Simulation summary

[BEEF-vdW on rev-vdW-DF2 geometries] bare Cu(111) substrate, ordered monolayer of the sulfonic acid C18H38O3S (R-SO3H → RSO3* + ½ H2, R = octadecyl), Γ = 5.21 molecules nm⁻², 2/cell (remark: this kind of calculation missed its lab check; such changes were mostly too negative): Φ_coated − Φ_uncoated = -0.37 eV